DFT results

## Li$_{2}$PbSn [F$\bar{4}$3m]
SevenNet-0 (machine-learned potential) results
formation energy: -0.23 eV per atom

## Y2Pt3PdGa2 [P3m1]
MACE-MPA-0 (machine-learned potential) results
lowest zone-center optical phonon frequency (negative if imaginary): 56.68 cm^-1